First-principles data

compound, symmetry, case, theory, result, experiment
Co3Be2P, #164, -, PBE, ρ 6.84 g/cm^3; ΔE vs. competing phases -72 meV per atom; cohesive energy 4.83 eV atom⁻¹; N(EF) 0.42 per eV per atom, -
CePt4Be4, #137, -, r2SCAN, ρ 12.57 g/cm^3; ΔE vs. competing phases 63 meV per atom; cohesive energy 5.48 eV atom⁻¹; N(EF) 0.53 per eV per atom, -
Ag2Mn3Cl8, #166, -, r²SCAN+U, ρ 3.59 g/cm^3; ΔE vs. competing phases 10 meV per atom, -
NaTlBi2, #123, -, r2SCAN, ρ 8.91 g/cm^3; ΔE vs. competing phases 16 meV per atom; cohesive energy 2.12 eV atom⁻¹; N(EF) 0.42 per eV per atom, -
Ba4Sr3Co2O10, Immm, -, r2SCAN, ρ 5.71 g/cm^3; ΔE vs. competing phases 52 meV per atom; cohesive energy 5.16 eV atom⁻¹, -
Li4LaGe2, #166, -, r²SCAN+rVV10, ρ 3.81 g/cm^3; ΔE vs. competing phases 36 meV per atom; cohesive energy 3.22 eV atom⁻¹; N(EF) 0.45 per eV per atom, -
RbLaRu2O6, #155, -, r2SCAN, ρ 7.01 g/cm^3; cohesive energy 5.29 eV atom⁻¹; N(EF) 0.26 per eV per atom, -
CoMnF6, #123, -, r²SCAN+U, ρ 3.39 g/cm^3; ΔE vs. competing phases 73 meV per atom; N(EF) 0.14 per eV per atom, -
Li7Si2, P-3m1, -, PBE, ρ 1.32 g/cm^3; cohesive energy 2.50 eV atom⁻¹; N(EF) 0.24 per eV per atom, Li7Si2 (Pbam): density = 1.292 g/cm³
UCuPN, #129, -, r2SCAN, ρ 9.98 g/cm^3; ΔE vs. competing phases -96 meV per atom; cohesive energy 5.53 eV atom⁻¹; N(EF) 0.31 per eV per atom, -
NaBiTi2O6, Pmc21, -, r2SCAN, ρ 6.06 g/cm^3; ΔE vs. competing phases 0 meV per atom, "Na0.5Bi0.5TiO3 (alloy, rhombohedral perovskite, R3c): density = 6.01 g/cm³ (ceramic, X-ray density, powder XRD Rietveld)"
BaCoO2, #152, -, r2SCAN, ρ 5.72 g/cm^3; ΔE vs. competing phases 13 meV per atom; cohesive energy 5.12 eV atom⁻¹, -
CoVO4, Cc, no spin, r²SCAN+U, ρ 5.16 g/cm^3, -
Mn(SeO3)2, P21/c, -, r²SCAN+rVV10, ρ 4.22 g/cm^3; ΔE vs. competing phases -50 meV per atom; cohesive energy 4.13 eV atom⁻¹, -
CsLaO2, #194, -, r2SCAN, ρ 5.96 g/cm^3; ΔE vs. competing phases -75 meV per atom; cohesive energy 5.37 eV atom⁻¹, -
Cs2CdCl4, Fddd, -, PBE, ρ 2.81 g/cm^3; ΔE vs. competing phases 4 meV per atom; cohesive energy 2.81 eV atom⁻¹, -
Sr4N2BrF, R-3m, -, r2SCAN, ρ 4.59 g/cm^3; ΔE vs. competing phases 6 meV per atom, -
Ca5Mn2O8, Immm, -, r2SCAN, ρ 3.65 g/cm^3; ΔE vs. competing phases 67 meV per atom; cohesive energy 5.45 eV atom⁻¹, -
K2Na2OCl2, #139, -, r2SCAN, ρ 2.15 g/cm^3; ΔE vs. competing phases 44 meV per atom; cohesive energy 3.14 eV atom⁻¹, -
ZrZnAl2, #123, -, r2SCAN, ρ 5.24 g/cm^3; ΔE vs. competing phases -14 meV per atom; cohesive energy 4.10 eV atom⁻¹; N(EF) 0.25 per eV per atom, -
LaScS3, #62, -, PBE, ρ 4.05 g/cm^3; ΔE vs. competing phases -20 meV per atom; cohesive energy 5.61 eV atom⁻¹, -
MnCoNiGe, #216, -, r2SCAN, ρ 8.43 g/cm^3; cohesive energy 4.41 eV atom⁻¹; N(EF) 0.25 per eV per atom, -
CoFeF7, #74, -, r²SCAN+U, ρ 3.38 g/cm^3; ΔE vs. competing phases 24 meV per atom, -
K3O(NO2), #108, -, PBE, ρ 2.11 g/cm^3; ΔE vs. competing phases -11 meV per atom; cohesive energy 3.46 eV atom⁻¹, -